Simulation summary

Task: estimate the HSE06 (relaxed in HSE06) result for interstitial H in amorphous In-Ge-O with an In/Ge atomic ratio of 5/1 (155-atom sample no. 5, Fermi level at the conduction band minimum, against ½H2) (remark: a learned potential made the glass; not checked against measurements).
Answer: site-minimum formation energy, charge +1 -1.41 eV and formation energy at the most stable site in charge state -1 (hydride only at charge -1) 0.85 eV

Q: What does r2SCAN meta-GGA give for interstitial H in amorphous In-Si-O with an In/Si atomic ratio of 14/1 (charge -1, as a hydroxyl whose O is bonded to In at 2.18 Å, In at 2.25 Å, In at 2.26 Å, with the next O 1.62 Å from H) (remark: a learned potential made the glass; this method's wavenumbers just missed their lab check)?
A: The ω(O-H), harmonic stretch is 3089 cm^-1, the r(O–H) is 0.997 Å and the Bader net charge on hydrogen is 0.62 e.

Q: What does rev-vdW-DF2 give for the decomposition of MoOBr2* to MoOBr* + Br* over silicon-terminated Mo3Si(110) with preadsorbed oxygen (11.8 atoms/nm²) (1.35 nm² cell) (remark: this method missed its lab check on clean surfaces' barriers; the layer has a lower arrangement that the search missed; the saddle has no imaginary mode on a rigid slab; the surface itself rearranges; the layer rearranges into a higher form than its reference, and a lower one may exist)?
A: The difference in gas-referenced transition-state energy between the covered and clean surfaces (covered − clean) is 1.66 eV.

Task: estimate the LAK on r²SCAN geometries result for an In atom (neighbours O at 2.17, 2.18, 2.18, 2.22, 2.22 and 2.43 Å; nearest metal In at 3.09 Å; 3.34 Å from the defect) at interstitial H (charge +1; as a hydroxyl; nearest metals Ga at 2.4 Å, Zn at 2.4 Å, Ga at 2.9 Å, Zn at 3.0 Å and In at 3.3 Å) in amorphous 2:1:2 indium-gallium-zinc oxide (remark: such values missed their lab check, which had only other elements; a learned potential made the glass; the sign means little, as η is near 1).
Answer: ¹¹⁵In NQCC (C_Q) 151 MHz and EFG tensor asymmetry 0.97

Q: What does r2SCAN meta-GGA give for the (C_O + Cu_i) complex in sapphire (Al2O3) (charge -1, atom: C with 4 Al at 1.86 to 1.95 Å and 1 Cu at 1.89 Å, part of the defect)?
A: The QTAIM atomic charge of C in the ground state is -2.63 e.

Q: What does DFT (PBEsol) give for phosphorus-doped, titanium-deficient rutile TiO2 (4 P_Ti and 1 Ti vacancy per 16-formula-unit supercell) (lowest arrangement found, stress-free, space group P1, the ideal rutile cell's axes a ≤ b, single domain at 0 K and fixed strain) (remark: the same calculation in r2SCAN+rVV10 missed its lab check; the rutile cell can't hold a distortion that may lower it; the cell is polar, so this may be a frozen ferroelectric's response; undoped rutile TiO2 comes out much too soft)?
A: The lowest principal static dielectric constant is 20.7, the intermediate principal value of the static permittivity tensor is 32.9 and the static relative permittivity εr (maximum principal value) is 49.3.

Task: estimate the rev-vdW-DF2 result for SiH2CH3 adsorbed on Si-terminated NiSi2(111) precovered with 9.5 Cl per nm² (1.15 nm² cell) (remark: this method missed its lab check on clean surfaces; the surface itself rearranges; the layer rearranges into a higher form than its reference, and a lower one may exist).
Answer: formation energy taking CH4(g), SiH4(g) and H2(g) as reference states 0.74 eV and weakening of adsorption relative to the clean surface (positive if weaker) 1.23 eV

Q: What does r²SCAN on HSE06 geometries give for the (Al_Hf + N_O) complex in ferroelectric orthorhombic HfO2 (charge +3, spin 1/2, on the O site with 3 Hf at a mean 2.10 Å, about C1 symmetry, nucleus: Al with 4 O at 1.79 to 1.89 Å, 1 N at 1.95 Å and 2 Hf at 2.89 to 2.91 Å, part of the defect, 1.95 Å from the atom with the most spin) (remark: the electron may be partly the host's own; the isotropic part lacks core polarization)?
A: The ²⁷Al isotropic hyperfine coupling constant is 30.0 MHz and the ²⁷Al anisotropic hyperfine constant b (A∥ = a + 2b) is 4.95 MHz.